{"compound": "(11-20) SrMn2F6 surface", "space_group": "P-31m, No. 162", "method": "r2SCAN+U", "γ_surf [J/m²]": 0.6}
{"compound": "LiNi3O4", "space_group": "P-1, No. 2", "method": "DFT-r2SCAN", "shear modulus μ [GPa]": 88, "Young's modulus of elasticity [GPa]": 225}